Simulation summary

CdBa2B2O6 in C2/m, no. 12, under uniaxial strain of +1% in the [010] direction / RS-DDH / computed VBM–CBM gap: 6.20 eV
MgLu3Y2 in P4/mmm, on the lattice of MgLa3Y2 / DFT (LDA) / density of states within about 0.2 eV of the Fermi energy: 1.582 states/eV per atom